We ran r2SCAN+rVV10 on HfTeSe (C2/m) and found that its density is 7.53 g/cm³, its energy above competing phases is 4 meV/atom and its cohesive energy is 5.22 eV/atom.
We ran PBE on CeRh2Si2 (I4/mmm) and found that its density is 7.88 g/cm³, its energy above competing phases is -62 meV/atom, its cohesive energy is 6.05 eV/atom and its states at Fermi level is 1.08 per eV per atom.
When RaMn2ReO6 (P1) is calculated with r2SCAN, the density is 6.66 g/cm³, the energy above competing phases is 108 meV/atom and the cohesive energy is 5.34 eV/atom.
We ran r2SCAN on Heusler MgPd2Sb and found that its density is 8.72 g/cm³, its cohesive energy is 3.71 eV/atom and its states at Fermi level is 0.30 per eV per atom.
When Na2CrCl4 (P21/c) is calculated with r2SCAN+U, the density is 2.52 g/cm³ and the energy above competing phases is 4 meV/atom.
When CsInSn2Se6 (P1) is calculated with r2SCAN+rVV10, the density is 4.99 g/cm³, the energy above competing phases is -3 meV/atom and the cohesive energy is 3.39 eV/atom. In experiments on CsInSn2Se6 (trigonal), the density is 5.02 g/cm³ (calculated from X-ray cell).
When Li6MgZrO6 (R3) is calculated with r2SCAN, the density is 3.15 g/cm³, the energy above competing phases is 52 meV/atom and the cohesive energy is 4.92 eV/atom.
When L10 CoPt (P4/mmm) is calculated with r2SCAN+rVV10, the density is 15.98 g/cm³, the cohesive energy is 5.69 eV/atom and the states at Fermi level is 0.693 per eV per atom. Experimentally, CoPt (phase not stated) has a density of 15.7 g/cm³ (X-ray density).
We ran r2SCAN+rVV10 on strontium nitride fluoride (R-3m) and found that its density is 4.67 g/cm³, its energy above competing phases is -67 meV/atom and its cohesive energy is 4.52 eV/atom.
We ran r2SCAN+D4 on CH3SCl5 (P-1) and found that its density is 1.90 g/cm³ and its energy above competing phases is 112 meV/atom.
When K3Ru4P5 (P21/m) is calculated with r2SCAN+rVV10, the density is 4.23 g/cm³, the energy above competing phases is 56 meV/atom, the cohesive energy is 4.57 eV/atom and the states at Fermi level is 0.36 per eV per atom.
We ran r2SCAN on NbCoSi (Pnma) and found that its density is 7.55 g/cm³, its energy above competing phases is -91 meV/atom, its cohesive energy is 5.97 eV/atom and its states at Fermi level is 0.25 per eV per atom.
When RbTeBr5 (C2) is calculated with r2SCAN+rVV10, the density is 4.30 g/cm³ and the cohesive energy is 2.38 eV/atom.
We ran r2SCAN on silver sodium nitrite (Fdd2) and found that its density is 3.37 g/cm³, its energy above competing phases is 143 meV/atom and its cohesive energy is 3.66 eV/atom. Experiment gives NaAg(NO2)2 (Fdd2) a density of 3.26 g/cm³ (II, 298 K).
When Na5AgAs2 (R-3m) is calculated with r2SCAN, the density is 3.29 g/cm³, the energy above competing phases is 25 meV/atom and the cohesive energy is 2.24 eV/atom.
We ran r2SCAN+rVV10 on RbSbCl2F2 (P2/c) and found that its density is 3.63 g/cm³, its energy above competing phases is 25 meV/atom and its cohesive energy is 3.48 eV/atom.
When MgFe2PdO6 (R3) is calculated with r2SCAN+U, the density is 5.45 g/cm³ and the energy above competing phases is 30 meV/atom.
When Mo2BP (Amm2) is calculated with r2SCAN, the density is 7.86 g/cm³, the energy above competing phases is 85 meV/atom, the cohesive energy is 5.74 eV/atom and the states at Fermi level is 0.43 per eV per atom.
We ran r2SCAN+D3 on HgIBr (P42mc) and found that its density is 6.12 g/cm³ and its energy above competing phases is 24 meV/atom.
When PdIF (Pc) is calculated with r2SCAN+rVV10, the density is 6.81 g/cm³ and the cohesive energy is 3.05 eV/atom.
When LiMnTe2 (I-42d) is calculated with PBE, the density is 4.33 g/cm³, the energy above competing phases is 148 meV/atom, the cohesive energy is 2.94 eV/atom and the states at Fermi level is 0.41 per eV per atom.
We ran r2SCAN on delta-NiIn and found that its density is 9.54 g/cm³, its energy above competing phases is 106 meV/atom, its cohesive energy is 3.64 eV/atom and its states at Fermi level is 0.43 per eV per atom.
When Bi2Ge2Te5 (P3m1) is calculated with vdW-DF-cx, the density is 7.27 g/cm³. Experiment gives Bi2Ge2Te5 (trigonal, P-3m1) a density of 7.17 g/cm³ (293 K, calculated from lattice parameters).
When Ba3CuPdO5 (Cmmm) is calculated with r2SCAN, the density is 6.17 g/cm³, the energy above competing phases is 68 meV/atom and the cohesive energy is 4.83 eV/atom.